Simulation summary

Task: estimate the r2SCAN with half a core hole result for an O atom (of a hydroxyl; neighbours Zn at 2.05 Å (which has 4 O), In at 2.12 Å (5 O); H at 0.967 Å; 0.97 Å from the defect) at interstitial H (charge +1; as a hydroxyl; nearest metals In at 2.5 Å, Zn at 2.6 Å, Zn at 2.8 Å, Ga at 2.9 Å and Zn at 3.2 Å) in amorphous InGaZnO4 of low density (5.53 g/cm³) (1 eV broadening, energy scale calibrated to ZnO's measured peak) (remark: such values missed their lab check; a learned potential made the glass).
Answer: X-ray absorption onset E$_{onset}$ at the O K edge (0.25 Mb criterion) 532.91 eV, normalized first moment of the O K-edge XAS spectrum over 528–548 eV 539.79 eV, location of the 1st of 3 maxima in the O K-edge absorption cross-section 536.0 eV, E$_{peak}$ (O K-edge XAS, 2nd of 3 peaks) 542.4 eV and O K-edge XAS peak energy E$_{peak}$ (3rd of 3) 546.6 eV

Task: estimate the LAK with a full core hole on r2SCAN geometries result for an O atom (neighbours Ga at 1.81 Å (which has 4 O), Ga at 1.87 Å (4 O), Ga at 1.92 Å (5 O)) in gallium zinc oxide (amorphous, 2 Ga per 1 Zn) (defect-free, quenched sample 7, 1 eV broadening, energy scale calibrated to ZnO's measured peak) (remark: such values missed their lab check; a learned potential made the glass).
Answer: X-ray absorption onset E$_{onset}$ at the O K edge (0.25 Mb criterion) 532.70 eV, normalized first moment of the O K-edge XAS spectrum over 528–548 eV 539.23 eV, location of the 1st of 4 maxima in the O K-edge absorption cross-section 534.9 eV, E$_{peak}$ (O K-edge XAS, 2nd of 4 peaks) 537.8 eV, O K-edge XAS peak energy E$_{peak}$ (3rd of 4) 540.7 eV and O K-edge XAS peak position (4th of 4 peaks) 543.0 eV

Task: estimate the LAK with a full core hole on r2SCAN geometries result for an O atom (neighbours Ga at 1.86 Å (which has 4 O), Ga at 2.09 Å (4 O), In at 2.17 Å (6 O), In at 2.33 Å (6 O); 2.36 Å from the defect) at an O vacancy (charge 0; the missing O was bonded to 1 In and 2 Ga; nearest metals In at 1.5 Å, Ga at 1.6 Å, Ga at 2.4 Å, Zn at 2.7 Å and In at 3.4 Å) in In-Ga-Zn oxide (amorphous, 3:1:1 metal atomic ratio) (1 eV broadening, energy scale calibrated to ZnO's measured peak) (remark: such values missed their lab check; a learned potential made the glass).
Answer: X-ray absorption onset E$_{onset}$ at the O K edge (0.25 Mb criterion) 532.41 eV, normalized first moment of the O K-edge XAS spectrum over 528–548 eV 538.18 eV, location of the 1st of 2 maxima in the O K-edge absorption cross-section 534.4 eV and E$_{peak}$ (O K-edge XAS, 2nd of 2 peaks) 538.4 eV

Q: What does r2SCAN with half a core hole give for an O atom (neighbours Ga at 1.86 Å (which has 4 O), Ga at 1.87 Å (4 O), Zn at 1.97 Å (4 O); 2.23 Å from the defect) at an O vacancy (charge +2; the missing O was bonded to 2 Ga and 1 Zn; nearest metals Ga at 2.0 Å, Zn at 2.4 Å, Ga at 2.9 Å, Ga at 3.0 Å and Ga at 3.1 Å) in amorphous Ga-Zn oxide (Ga:Zn = 5:1) (1 eV broadening, energy scale calibrated to ZnO's measured peak) (remark: such values missed their lab check; a learned potential made the glass; includes a lasting rearrangement of the glass)?
A: The X-ray absorption onset E$_{onset}$ at the O K edge (0.25 Mb criterion) is 532.98 eV, the normalized first moment of the O K-edge XAS spectrum over 528–548 eV is 539.00 eV and the energy of the sole O K-edge XANES peak is 536.3 eV.

Task: estimate the LAK with a full core hole on r2SCAN geometries result for an O atom (neighbours Ga at 1.83 Å (which has 4 O), Ga at 1.99 Å (5 O), Zn at 2.05 Å (4 O), Zn at 2.43 Å (5 O)) in amorphous Ga-Zn oxide (Ga:Zn = 1:2) (defect-free, quenched sample 6, 1 eV broadening, energy scale calibrated to ZnO's measured peak) (remark: such values missed their lab check; a learned potential made the glass).
Answer: X-ray absorption onset E$_{onset}$ at the O K edge (0.25 Mb criterion) 532.04 eV, normalized first moment of the O K-edge XAS spectrum over 528–548 eV 538.64 eV, location of the 1st of 2 maxima in the O K-edge absorption cross-section 535.4 eV and E$_{peak}$ (O K-edge XAS, 2nd of 2 peaks) 542.3 eV

Task: estimate the r2SCAN with a full core hole result for an O atom (neighbours Ga at 1.83 Å (which has 4 O), Ga at 1.87 Å (5 O), Ga at 2.26 Å (6 O)) in amorphous In-Ga-Zn oxide (In:Ga:Zn = 1:4:1) (defect-free, quenched sample 8, 1 eV broadening, energy scale calibrated to ZnO's measured peak) (remark: such values missed their lab check; a learned potential made the glass).
Answer: X-ray absorption onset E$_{onset}$ at the O K edge (0.25 Mb criterion) 532.12 eV, normalized first moment of the O K-edge XAS spectrum over 528–548 eV 538.41 eV, location of the 1st of 3 maxima in the O K-edge absorption cross-section 534.9 eV, E$_{peak}$ (O K-edge XAS, 2nd of 3 peaks) 539.9 eV and O K-edge XAS peak energy E$_{peak}$ (3rd of 3) 545.4 eV

Q: What does r2SCAN with half a core hole give for an O atom (neighbours Zn at 1.93 Å (which has 4 O), Zn at 1.98 Å (4 O), Zn at 2.05 Å (4 O), In at 2.23 Å (6 O)) in indium zinc oxide (amorphous, 1 In per 2 Zn) (defect-free, quenched sample 4, 1 eV broadening, energy scale calibrated to ZnO's measured peak) (remark: such values missed their lab check; a learned potential made the glass)?
A: The X-ray absorption onset E$_{onset}$ at the O K edge (0.25 Mb criterion) is 531.83 eV, the normalized first moment of the O K-edge XAS spectrum over 528–548 eV is 538.62 eV, the location of the 1st of 2 maxima in the O K-edge absorption cross-section is 536.1 eV and the E$_{peak}$ (O K-edge XAS, 2nd of 2 peaks) is 544.9 eV.

Q: What does r2SCAN with a full core hole give for an O atom (neighbours Ga at 1.84 Å (which has 4 O), Ga at 1.97 Å (5 O), In at 2.09 Å (6 O)) in In-Ga-Zn oxide (amorphous, 2:3:1 metal atomic ratio) (defect-free, quenched sample 8, 1 eV broadening, energy scale calibrated to ZnO's measured peak) (remark: such values missed their lab check; a learned potential made the glass)?
A: The X-ray absorption onset E$_{onset}$ at the O K edge (0.25 Mb criterion) is 532.34 eV, the normalized first moment of the O K-edge XAS spectrum over 528–548 eV is 538.41 eV, the location of the 1st of 3 maxima in the O K-edge absorption cross-section is 534.5 eV, the E$_{peak}$ (O K-edge XAS, 2nd of 3 peaks) is 536.5 eV and the O K-edge XAS peak energy E$_{peak}$ (3rd of 3) is 538.9 eV.

Q: What does r2SCAN with half a core hole give for an O atom (neighbours Ga at 1.84 Å (which has 4 O), Ga at 1.90 Å (4 O), Ga at 1.93 Å (4 O); 3.87 Å from the defect) at an O vacancy (charge +2; the missing O was bonded to 2 In and 1 Ga; nearest metals Ga at 2.2 Å, In at 2.5 Å, Ga at 2.5 Å, In at 2.9 Å and In at 3.5 Å) in indium gallium oxide (amorphous, 1 In per 2 Ga) (1 eV broadening, energy scale calibrated to ZnO's measured peak) (remark: such values missed their lab check; a learned potential made the glass)?
A: The X-ray absorption onset E$_{onset}$ at the O K edge (0.25 Mb criterion) is 533.27 eV, the normalized first moment of the O K-edge XAS spectrum over 528–548 eV is 539.28 eV, the location of the 1st of 4 maxima in the O K-edge absorption cross-section is 535.1 eV, the E$_{peak}$ (O K-edge XAS, 2nd of 4 peaks) is 537.4 eV, the O K-edge XAS peak energy E$_{peak}$ (3rd of 4) is 538.9 eV and the O K-edge XAS peak position (4th of 4 peaks) is 540.9 eV.

Task: estimate the LAK with a full core hole on r2SCAN geometries result for an O atom (neighbours In at 2.06 Å (which has 5 O), In at 2.07 Å (5 O), In at 2.08 Å (6 O); 2.41 Å from the defect) at an O vacancy (charge +2; the missing O was bonded to 4 In; nearest metals In at 2.4 Å, In at 2.4 Å, In at 2.6 Å, In at 2.7 Å and Ga at 3.3 Å) in In-Ga-Zn oxide (amorphous, 3:2:1 metal atomic ratio) (1 eV broadening, energy scale calibrated to ZnO's measured peak) (remark: such values missed their lab check; a learned potential made the glass; includes a lasting rearrangement of the glass).
Answer: X-ray absorption onset E$_{onset}$ at the O K edge (0.25 Mb criterion) 531.42 eV, normalized first moment of the O K-edge XAS spectrum over 528–548 eV 538.10 eV, location of the 1st of 3 maxima in the O K-edge absorption cross-section 533.4 eV, E$_{peak}$ (O K-edge XAS, 2nd of 3 peaks) 538.6 eV and O K-edge XAS peak energy E$_{peak}$ (3rd of 3) 543.4 eV